Ti3AlC (space group Pm-3m), O at the C position, 1 out of 8
functional: DFT-r2SCAN
cell length a: 4.159 angstrom
mean distance between the dopant and its 6 nearest neighbours: 2.082 angstrom
per-atom volume change ΔV/V_0: -0.578 %

D03 Fe3Si, Li at the Si position, 1 out of 8
functional: DFT-PBEsol
cell length a: 5.531 angstrom
mean distance between the dopant and its 8 nearest neighbours: 2.411 angstrom
per-atom volume change ΔV/V_0: 0.193 %

Cu2CoPbSe4 (space group Fmm2)
functional: DFT-PBEsol
cell length a: 8.120 angstrom
unit cell dimension b: 8.131 angstrom
lattice parameter c: 10.88 angstrom
density: 6.557 g/cm3
nearest-neighbor distance averaged over all atoms: 2.374 angstrom
average distance between Co and its 4 nearest neighbours: 2.288 angstrom

Ga2SSeTe (space group Cm), O at the Se position, 1 out of 6
functional: DFT-r2SCAN
cell length a: 12.65 angstrom
unit cell dimension b: 3.923 angstrom
lattice parameter c: 5.810 angstrom
mean distance between the dopant and its 2 nearest neighbours: 1.791 angstrom
per-atom volume change ΔV/V_0: -1.271 %